Calculated properties

We ran r2SCAN+rVV10 on InSiTe$_{3}$ [P$\bar{3}$1m] and found that its formation energy per atom is -0.30 eV per atom.
We ran rev-vdW-DF2 on Sc$_{5}$SbTe$_{5}$ [Cm] and found that its net spin moment is 0.00 μB/atom.